Calculated properties

Task: estimate the B3LYP-D4/C-PCM with 12 explicit outer waters result for [Fe(C5H7O2)2(H2O)2]⁺ in aqueous solution (octahedral, sextet, ligand bound by 4 carbonyl O; ligand, in any protonation state: acetylacetonate).
Answer: mean Fe–O bond length to the ligand's carbonyl group 1.998 Å, mean Fe–O(aqua) distance 2.099 Å, count of donated hydrogen bonds to outer-sphere water 4 and hydrogen-bond number N_HB (donor: outer waters, acceptor: solute) 4